Calculated properties

regular O atom (as a self-trapping site) near the interface of SiO2 on the polar faces of 4H-SiC (model 3), 1.0 Å into the a-SiO$_2$ from interface 1, (0001) Si face of 4H-SiC in contact with SiO$_2$, bonded to 2 Si / HSE06 (remark: one site in one model) / net spin moment of the cell at charge 0: 0.00 μB